With r2SCAN+rVV10, we obtain for (Zn, H) co-doped anatase TiO2 (1 Zn_Ti + 2 H_i in 16 f.u.) (lowest in energy of the arrangements tried, cell shape and volume relaxed, space group P1) (remark: not checked against measurements) an average Ti bond length of 1.945 angstrom, an effective number of nearest neighbors around Ti of 5.9, an average Zn bond length of 2.031 angstrom, an effective number of nearest neighbors around Zn of 5.7, an average H bond length of 0.978 angstrom and an effective number of nearest neighbors around H of 1. With r2SCAN+rVV10, we obtain for an α-PbO2-type (TiO2)_16 cell with P occupying 3 and Li occupying 1 of the Ti positions (lowest in energy of the arrangements tried, cell shape and volume relaxed, space group P1) (remark: not checked against measurements; the α-PbO2-type cell is partly reconstructed; the α-PbO2-type cell's phonons weren't tested) an average Ti bond length of 1.918 angstrom, an effective number of nearest neighbors around Ti of 5, an average P bond length of 1.542 angstrom, an effective number of nearest neighbors around P of 4, an average Li bond length of 2.076 angstrom and an effective number of nearest neighbors around Li of 4.8. With r2SCAN+rVV10, we obtain for anatase TiO2 with 2 La for Ti and 1 W for Ti in 16 formula units (lowest arrangement found, stress-free, space group P1) (remark: not checked against measurements) an average Ti bond length of 1.936 angstrom, an effective number of nearest neighbors around Ti of 5.6, an average W bond length of 1.889 angstrom, an effective number of nearest neighbors around W of 5.6, an average La bond length of 2.331 angstrom and an effective number of nearest neighbors around La of 5.6. Calculations on perovskite BaTiO3 with 6 Ba replaced by Ca and 6 Ti by Zr in a supercell of 8 formula units (one SQS realization, σ = 0, space group Cc) with r2SCAN+rVV10 (remark: not checked against measurements) yield an average Ti bond length of 1.932 angstrom, a shortest Ti–ligand distance of 1.809 angstrom, an effective number of nearest neighbors around Ti of 4.9, a maximum displacement d_max of Ti from its ideal site of 0.24 angstrom and a maximum displacement d_max of O from its ideal site of 0.68 angstrom. Calculations on an α-PbO2-type (TiO2)_16 cell with Nd occupying 1 and Ta occupying 1 of the Ti positions (lowest in energy of the arrangements tried, cell shape and volume relaxed, space group P1) with r2SCAN+rVV10 (remark: not checked against measurements; the α-PbO2-type cell is partly reconstructed; the α-PbO2-type cell's phonons weren't tested) yield an average Ti bond length of 1.939 angstrom, an effective number of nearest neighbors around Ti of 5.4, an average Ta bond length of 2.018 angstrom, an effective number of nearest neighbors around Ta of 6, an average Nd bond length of 2.319 angstrom and an effective number of nearest neighbors around Nd of 6.4.